We ran r2SCAN+rVV10//rev-vdW-DF2 on CH₃CCCCH₂ on Mo(110) (remark: the same calculation in rev-vdW-DF2 missed its lab check) and found that its formation energy (reference species: CH₄(g), H₂(g)) is 4.00 eV.
When a (110) superlattice of perovskite SrTiO3 and CaZrO3 (1 and 1 cation planes in turn, stress-free, space group Ccc2, pseudocubic axes a ≤ b) is calculated with LDA (remark: not checked against measurements; the cell is polar, so this may be a frozen ferroelectric's response; omits the quantum motion that keeps real SrTiO3 non-polar), the ionic polarization P_ion (nominal charges) is 27.4 μC cm⁻².
When an O atom (bonded to 2 Si at 1.63 to 1.71 Å and 2 La at 2.85 to 3.13 Å; 1.2 Å into the amorphous SiO2 from the interface) in a stack of a-La₂O₃ on a-SiO₂ is calculated with HSE06 (remark: one small model of the interface), the O IAO charge (ground state) is -0.90 e.
We ran rev-vdW-DF2 on the reaction Ni(Me-amd)* → Ni(CH3NC(CH3)NCH2)* + H* on Ni(111) (Me-amd: N,N'-dimethylacetamidinate) (remark: this method missed its lab check) and found that its intrinsic activation energy of the surface step, from the adsorbed reactant is 0.67 eV.
We ran RPBE on C on N's site next to a vacancy of N in rock-salt ZrN in Fm-3m (in the lowest form on its migration path) (remark: a rival form or path lies close; not checked against measurements) and found that its minimum principal component of the elastic dipole tensor (positive = expansive) is 3.4 eV, its P2, elastic dipole tensor eigenvalue with P1 ≤ P2 ≤ P3 (positive for expansion) is 3.4 eV and its largest eigenvalue of the defect force-dipole tensor (positive when the defect expands the lattice) is 3.5 eV.
We ran r2SCAN-D4//rev-vdW-DF2 on crystalline Ga(NH₃)Cl₃ (molecular crystal, space group Pbca, 8 formula units per primitive cell, hypothetical packing copied from the Al analogue) (remark: the same calculation in rev-vdW-DF2 missed its lab check on differences between like compounds; melting and decomposition are ignored; a free molecule has an imaginary mode) and found that its vapour pressure at 25 °C expressed as log₁₀(p/Pa) is -3.7, its vapour pressure at 100 °C expressed as log₁₀(p/Pa) is 0.0, its vapour pressure at 150 °C expressed as log₁₀(p/Pa) is 1.8, its vapour pressure at 200 °C expressed as log₁₀(p/Pa) is 3.1 and its T_sub at a vapor pressure of 1 Torr is 436 K.
We ran HISS on the H interstitial complexed with the F interstitial in monoclinic hafnium dioxide in P2₁/c (net magnetization 1 μB (q = -1), 0 μB (q = -2), metastable geometry for q = -1) (remark: one charge is never the lowest (negative U); the pair isn't bound at some charges; this method missed its lab check) and found that its charge-state transition level (-2/-1) referenced to the VBM is 3.36 eV and its charge-state transition level (-2/-1) under the CBM is 3.21 eV.
We ran r²SCAN on a single Mo interstitial in H-free a-SiOC containing 9% C (charge +2 e, most stable site in each amorphous cell, cell-averaged) (remark: the glass is a bond-switching model) and found that its q_Bader(Mo) is 1.51 e and its M_tot is 4 μ_B.
When the gas-phase dissociative electron attachment e⁻ + MoCl3(OiPr) → MoCl2(OiPr) + Cl⁻ is calculated with r2SCAN-D4//ωB97X-D3(BJ) (remark: not checked against measurements), the 0 K thermochemical threshold energy is 0.06 eV.
When a Be substitutional on Zn in indium gallium zinc oxide (ZnInGaO₄) in R3m (chemical potentials referenced to the elemental phases) is calculated with HSE06 (remark: not checked against measurements), the formation energy with the Fermi level at midgap is -1.66 eV, the thermodynamically stable charge state at EF = E_VBM + Eg/2 is 0.00 e and the formation energy in the 0 charge state with the Fermi level at the valence band maximum is -1.66 eV.
We ran HSE06 on r2SCAN+rVV10 geometries on rutile-type TiO₂ with 2 substitutional Al on the Ti sublattice and 1 vacancy on the O sublattice per 16-formula-unit cell ((101) film commensurately strained to a IrO₂ substrate, minimum-energy configuration among those examined, Cm symmetry) (remark: not checked against measurements; the rutile cell can't hold a distortion that may lower it; functionals give different space groups; for one orientation of the dopants) and found that its computed E_gap is 3.55 eV.
When a Zn atom (bonded to 4 O; 3.11 Å from the defect) at interstitial H (charge +1; as a hydroxyl; nearest metals In at 2.5 Å, Zn at 2.7 Å, In at 2.8 Å, Ga at 2.9 Å and In at 3.1 Å) in a-In–Ga–Zn–O with cation ratio In:Ga:Zn = 2:1:2 is calculated with LAK on r2SCAN geometries (remark: such values missed their lab check; a learned potential made the glass), the C_Q(⁶⁷Zn) is -9.8 MHz.
We ran rev-vdW-DF2 on Al/InP(110) (single adatom, bare surface) (adsorption only, no surface reaction) (remark: the same calculation in r2SCAN+rVV10 missed its lab check; may include a change of the surface itself) and found that its energy required to remove the adatom from the surface to vacuum as a free atom is 2.45 eV.
When the reaction O-H* + Ru(EtCp)2 → O-Ru(EtCp)* + EtCpH (Ru(EtCp)2 = bis(ethylcyclopentadienyl)ruthenium) at a full inhibitor layer of trimethoxy(propyl)silane (bound by Si(nPr)(OMe)3 + H* → SiC5H13O2* + CH4O; 2.8 per nm²), less one molecule per cell, on amorphous SiO₂ with 4.1×10¹⁴ OH/cm² (slab cell with a surface area of 1.45 nm²) is calculated with ωB97M-V//r2SCAN+rVV10 (remark: not checked against measurements; one patch of a glass that a learned potential made; the slab has a lower form), the ΔETS (vs. separated reactants) is 1.68 eV, the surface reaction barrier starting from the adsorbed state is 2.61 eV, the reaction energy to the adsorbed products, relative to the separated reactants is 0.80 eV and the reaction energy between isolated reactants and isolated products is 2.05 eV.
When a near-interface O vacancy with incorporated H in the Al₂O₃/Si(001) stack (0.2 Å into the amorphous Al2O3 from interface 1, the upper (001) face of Si against Al2O3) is calculated with HSE06 (remark: one site in one model; this method missed its lab check), the 29Si isotropic hyperfine interaction at the main spin-bearing atom, charge state 0 is -372.0 MHz.
We ran r2SCAN-D4//ωB97X-D3(BJ) on the Te(CF₃) + H channel of gas-phase TeH(CF₃) dissociation (remark: not checked against measurements) and found that its BDE at 0 K is 2.71 eV.